NiAs₂ (nickel arsenide) [Fm3̄m], (111) surface plane, 13.4 Å film by PW91 -> density of states within about 0.2 eV of the Fermi level 0.459 states/eV per atom
wurtzite AlN [P63mc], (11-20) surface, 4.7 Å film by HSE06@PBE -> calculated band gap 3.24 eV [measured: bulk AlN (P63mc): band gap 6.02 eV]